Simulation summary

## Si3C2Ge [P21], neutral Ge_{Si} (site 2 of 3), 24-atom simulation cell, with respect to the elemental phases
PBEsol results
formation energy E_f: 0.77 eV